Simulation summary

We ran ωB97M-V//r²SCAN+rVV10 on the reaction [C4H10O3P]H* + Hf(OtBu)4 → [C4H10O3P]Hf(OtBu)3* + tBuOH (Hf(OtBu)4 = tetrakis(tert-butoxo)hafnium) at a full inhibitor layer of butylphosphonic acid (bound by BuPO3H2 + OH* → PC4H10O3* + H2O; 3.3 per nm²) on amorphous HfO2 with 6.7 OH/nm² (1.19 nm² supercell) (remark: not checked against measurements; crowded by its periodic images; one patch of a glass that a learned potential made) and found that its Ea from the adsorbed state is 1.15 eV. When the reaction C8H18O3P* + H2 → OctPO3H2 + H* at a full inhibitor layer of octylphosphonic acid (bound by OctPO3H2 + OH* → PC8H18O3* + H2O; 0.7 per nm²) on methyl-terminated amorphous SiO2 with residual OH (2.8 Si-CH3 and 1.4 OH per nm²), a model of SiOCH (1.45 nm² supercell) is calculated with ωB97M-V//r²SCAN+rVV10 (remark: r2SCAN+rVV10 missed its lab check on layers' densities and losses; crowded by its periodic images; one patch of a glass that a learned potential made; the slab may have a lower form), the Ea from the adsorbed state is 1.71 eV and the transition-state level, with the zero of energy at the separated reactants is 1.55 eV. We ran rev-vdW-DF2//r²SCAN+rVV10 on the ligand transfer F* + Si(CH3)3(NMe2) → NMe2* + SiF(CH3)3, which hands NMe2 to a top Zr atom (originally bonded to 6 F) on (100) face of β-ZrF4 (1.54 nm² surface cell) (remark: r2SCAN+rVV10 missed its lab check on barriers; a lower path may exist) and found that its intrinsic activation energy (relative to the adsorbed reactant) is 1.36 eV, its relative energy of the transition state, with the separated reactants as zero is -0.01 eV, its activation energy of the reverse reaction, measured from the adsorbed products is 0.85 eV and its overall barrier including desorption (largest rise from any state to a later one) is 1.36 eV. We ran r²SCAN+rVV10 on the reaction O-H* + SiMe3(NMe2) → O-SiMe3* + HNMe2 (first ligand exchange) on hydroxylated monoclinic ZrO2(-111), with 4.5 bridging OH per nm² (1.33 nm² cell) (remark: this method missed its lab check on barriers) and found that its activation barrier from the adsorbed state is 0.55 eV, its ΔE‡ measured from the infinitely separated reactants is -0.33 eV, its reverse reaction barrier relative to the adsorbed product state is 1.15 eV and its overall energy barrier including desorption (largest rise from any state to a later one) is 0.55 eV. We ran rev-vdW-DF2//r²SCAN+rVV10 on the reaction PH3(g) + H* → PH2* + H2(g) (exchange with a surface group; the two bonds swap partners) at a surface Ge atom next to Ge on (2×1) phase of H-covered Si(001) (2.36 nm² surface cell) (remark: not checked against measurements) and found that its activation barrier from the adsorbed state is 1.95 eV, its ΔE‡ measured from the infinitely separated reactants is 1.75 eV, its reverse reaction barrier relative to the adsorbed product state is 2.16 eV and its overall energy barrier including desorption (largest rise from any state to a later one) is 1.95 eV. When the etch step (*N)(*O)2Si(NH2) + HF(g) + H2O(g) → (*N)(*O)2SiF + H2O(g) + NH3(g) (HF replacing NH2, with H2O as the proton's relay) on NH2/OH/NH-terminated a-Si2N2O (1.7, 3.4 and 3.4 groups/nm², respectively) (Si center, neighbors before reaction O (1.63 Å), O (1.64 Å), N (1.71 Å) and N (1.72 Å), scission of the 1.71 Å bond, 1.18 nm² cell) is calculated with rev-vdW-DF2//r²SCAN+rVV10 (remark: r2SCAN+rVV10 missed its lab check on barriers; its edge-sharing tetrahedra may be unusually reactive; one patch of a glass that a learned potential made; one site of one small amorphous model; the surface is metastable, as it has a lower form), the energy barrier from the adsorbed reactants to the transition state is 0.40 eV, the transition-state energy minus the sum of the isolated reactant energies is -0.98 eV, the activation energy of the reverse reaction starting from the adsorbed products is 1.04 eV and the overall energy barrier (largest increase from any state to a subsequent one, including desorption) is 1.19 eV. We ran r²SCAN+rVV10 on the reaction EtSH → SEt* + H* (dissociative adsorption) on unpassivated Co(0001) surface (0.84 nm² surface cell) (remark: this method missed its lab check on barriers; no saddle was found; the barrier from the intact adsorbed state is unknown) and found that its energy barrier measured from the start of the path is 0.00 eV. When the reaction C5H7O2* + H2O → Hacac + OH* at a full inhibitor layer of acetylacetone (enol) (bound by Hacac → C5H7O2* + ½ H2; 3.3 per nm²) on clean (110) facet of Mo (1.54 nm² supercell) is calculated with rev-vdW-DF2//r²SCAN+rVV10 (remark: r2SCAN+rVV10 missed its lab check on layers' densities and losses; a higher saddle may lie on the way; includes a rearrangement of the surface; the reference surface relaxed to a lower form), the Ea from the adsorbed state is 0.67 eV.